Q: What does transition-state theory on r2SCAN+rVV10 give for the reaction O-H* + Ru(EtCp)2 → O-Ru(EtCp)* + EtCpH (Ru(EtCp)2 = bis(ethylcyclopentadienyl)ruthenium) at a full inhibitor layer of benzotriazole (bound by benzotriazole + OH* → C6H4N3* + H2O; 2.1 per nm²), less one molecule per cell, on amorphous SiO2 with 4.1 OH per nm² (1.45 nm² cell, gas at 10 Pa) (remark: not checked against measurements; one patch of a glass that a learned potential made; the reference layer relaxed to a lower form; the slab has a lower form; with estimated vibrations)?
A: The log10(k$_{des}$/s⁻¹) of the gaseous product at 250 °C is 4.9 and the log10 γ (γ = reaction probability per collision) at 250 °C is -14.6.

Q: What does transition-state theory on rev-vdW-DF2//r2SCAN+rVV10 give for the reaction [CH3S]* + Ru(tmm)(CO)3 → [CH3S]Ru(tmm)(CO)2* + CO (Ru(tmm)(CO)3 = tricarbonyl(trimethylenemethane)ruthenium) at a full inhibitor layer of methanethiol (bound by MeSH → CH3S* + ½ H2; 6.1 per nm²), less one molecule per cell, on clean Cu(111) (surface cell area 1.48 nm², p = 10 Pa) (remark: not checked against measurements; the separated products may be too high; with estimated vibrations)?
A: The log10(k$_{des}$/s⁻¹) of the gaseous product at 250 °C is 7.2.